Within r2SCAN+rVV10, the 16-formula-unit cell of α-PbO2-phase TiO2 containing 1 Y and 1 V in place of Ti atoms (lowest arrangement found, stress-free, space group P1) (remark: not checked against measurements; the α-PbO2-type cell's phonons weren't tested) is found to have an average Y–ligand bond length of 2.200 Å, a CN_eff(Y) of 5.8, an average Ti–ligand bond length of 1.939 Å, a CN_eff(Ti) of 5.4, an average V–ligand bond length of 1.785 Å and a CN_eff(V) of 4.4.

Within RPBE ΔSCF on r2SCAN+rVV10 geometries, a Si atom (in ClH2Si; bonded to 2 H and Cl, and to 5 Cu of the surface) of the adsorbed product of the step SiH2Cl2 → SiH2Cl* + Cl* on clean Cu(110) (coverage 0.93 per nm²) (remark: not checked against measurements; the product may have lower forms) is found to have a vacuum-referenced Si 2p3/2 binding-energy shift (work function of the adsorbate-free surface added) vs. gas-phase SiH2Cl2 (Si bonded to 2 H and 2 Cl) of -3.75 eV.

Within rev-vdW-DF2, the band of the scissor of CH2 bonded to C and N (mixed with the antisymmetric deformation of CH3 bonded to C; the higher in wavenumber of 2 such; one mode per cell) at the reacting site before the step N-Hf(NH2)(NEtMe)2* + NH3 → N-Hf(NH2)2(NEtMe)* + HNEtMe (earlier: Hf(NEtMe)4 binds at N-H and loses NEtMe as HNEtMe, then NH3 replaces the grafted group's NEtMe with NH2, releasing HNEtMe) on β-Si3N4(0001) with 6.0 NH2/nm² and 6.0 NH/nm² (1.5 nm² cell) (remark: not checked against measurements) is found to have an infrared intensity I⊥ (per cell, field perpendicular to the surface plane) of 0.2 km/mol.

Within LAK on r2SCAN geometries, N-site-doped AlN (P63mc, [O]/([O]+[N]) = 2.78%, N_O = 1.3×10²¹ cm⁻³) (periodic array of neutral dopants, at the undoped r2SCAN lattice, no spin-orbit coupling) (remark: not checked against measurements) is found to have a Fermi energy measured from the bottom of the conduction band for rigid filling of the undoped host bands with as many electrons of 0.853 eV and a rigid-band density of states at the Fermi level of the undoped host at the same electron concentration of 8.4e+21 per eV per cm³.